Calculations on the gas-phase reaction BiMe2(SiMe3) → BiMe2 + SiMe3 with PBE0-D3(BJ) yield a Bi-Si bond length to the leaving ligand in the reactant of 2.665 angstrom, a total Mayer-Wiberg bond order to the leaving ligand of 0.92, a relaxed force constant of the bond that breaks of 120 N/m, a net charge on the dissociating ligand in the undissociated reactant from Bader analysis of 0.06 e and an electronic dissociation energy to unrelaxed fragments of 237 kJ/mol.
With PBE0-D3(BJ), we obtain for the gas-phase reaction Bi(SiMe3)Cl2 → BiCl2 + SiMe3 a Bi-Si bond length to the leaving ligand in the reactant of 2.694 angstrom, a total Mayer-Wiberg bond order to the leaving ligand of 0.88, a relaxed force constant of the bond that breaks of 114 N/m, a net charge on the dissociating ligand in the undissociated reactant from Bader analysis of 0.21 e and an electronic dissociation energy to unrelaxed fragments of 237 kJ/mol.